DFT results

r2SCAN run on O vacancy near the amorphous Al₂O₃/amorphous InGaZn₄O₇ interface, at a depth of 0.2 Å in amorphous InGaZn₄O₇ from interface 2, with 1 Al, 1 In and 1 Zn nearest neighbors (remark: one site in one model; one charge is only metastable; the glass itself may hold the carrier; a lower structure may be missing; the same calculation in HSE06 missed its lab check) finished: thermodynamic charge-state transition energy (+2/+1) measured from the valence band top of amorphous InGaZn₄O₇ = 1.71 eV, thermodynamic charge-state transition energy (+2/0) measured from the valence band top of amorphous InGaZn₄O₇ = 1.54 eV
TASK run on O vacancy with added S near the amorphous HfO₂/amorphous InGaZn₄O₇ interface, d_int = 0.6 Å (in a-InGaZn₄O₇, from interface #1) (remark: one site in one model; a metastable level in HSE06; the glass itself may hold the carrier; includes a wider rearrangement of the stack; the same calculation in HSE06 missed its lab check) finished: thermodynamic charge-state transition energy (+4/+3) measured from the valence band top of amorphous InGaZn₄O₇ = 1.87 eV, thermodynamic charge-state transition energy (+3/+2) measured from the valence band top of amorphous InGaZn₄O₇ = 0.13 eV, thermodynamic charge-state transition energy (+2/+1) measured from the valence band top of amorphous InGaZn₄O₇ = 1.81 eV